Calculated properties

formula & symmetry & method & lowest optical-branch frequency at the BZ center (negative for an imaginary mode) [1/cm] \\
\hline
MnCoPdFe & P4mm & MACE-MPA-0 (machine-learned potential) & 128.8 \\
AlAgTe2 & P-421m & PET-OMat-S (machine-learned potential) & -109.9 \\